{"compound": "orthorhombic Pb5STeSe3", "space_group": "Imm2, #44", "method": "hybrid DFT (HSE06)", "remark": "doubtful: the cell and its end members may not have kept one structure", "energy of mixing from Pb5SSe4 and Pb5STe4 in the Immm structure [meV/atom]": 12.64}